Within r2SCAN+rVV10, Ca3LaCu3O6Cl2 (I4mm) is found to have a ρ of 4.89 g/cc, an E_hull (compound itself excluded from the hull) of 62 meV/atom, an atomization energy per atom of 5.19 eV/atom and a DOS at the Fermi level of 0.10 per eV per atom.
Within DFT-r2SCAN, La4Ni3Ir (Imm2) is found to have a ρ of 8.25 g/cc, an E_hull (compound itself excluded from the hull) of 20 meV/atom, an atomization energy per atom of 5.01 eV/atom and a DOS at the Fermi level of 0.72 per eV per atom.
Within DFT-r2SCAN, Mg2CdB30C6N24 (#147) is found to have a ρ of 2.48 g/cc, an E_hull (compound itself excluded from the hull) of 88 meV/atom and an atomization energy per atom of 6.57 eV/atom.
Within r2SCAN+U, La12Mo11O36 (#1) is found to have a ρ of 6.96 g/cc and an E_hull (compound itself excluded from the hull) of 28 meV/atom.
Within DFT-r2SCAN, IrCu3 (#13) is found to have a ρ of 12.89 g/cc, an atomization energy per atom of 4.67 eV/atom and a DOS at the Fermi level of 0.413 per eV per atom.
Within DFT-r2SCAN, Ti8O15 (#12) is found to have a ρ of 3.94 g/cc, an E_hull (compound itself excluded from the hull) of 99 meV/atom and an atomization energy per atom of 6.68 eV/atom.
RbY7Te20 (#2) was studied in r2SCAN+rVV10, where its ρ equals 6.19 g/cc, its E_hull (compound itself excluded from the hull) equals 12 meV/atom and its atomization energy per atom equals 4.06 eV/atom.
PtCd (P213) was studied in DFT-r2SCAN, where its ρ equals 14.46 g/cc, its E_hull (compound itself excluded from the hull) equals 144 meV/atom, its atomization energy per atom equals 3.63 eV/atom and its DOS at the Fermi level equals 0.41 per eV per atom.
Within r2SCAN+rVV10, KCo2Sb2 (#139) is found to have a ρ of 5.68 g/cc, an E_hull (compound itself excluded from the hull) of 180 meV/atom, an atomization energy per atom of 3.39 eV/atom and a DOS at the Fermi level of 0.38 per eV per atom.
Fr2O (francium oxide) (#164) was studied in r2SCAN+rVV10, where its ρ equals 7.34 g/cc and its E_hull (compound itself excluded from the hull) equals -177 meV/atom.
Within DFT-r2SCAN, Sr29La2O32 (#65) is found to have a ρ of 5.03 g/cc and an atomization energy per atom of 5.41 eV/atom.
Within HSE06+D3, Pd2Cu2Zn (#160) is found to have a ρ of 10.59 g/cc and an E_hull (compound itself excluded from the hull) of 48 meV/atom.